formula & symmetry & functional & lowest ω$_{opt}$(Γ) (< 0 if imaginary) [cm-1] \\
\hline
SrPd2GeP & I4mm & MACE-MPA-0 (machine-learned potential) & 52.74 \\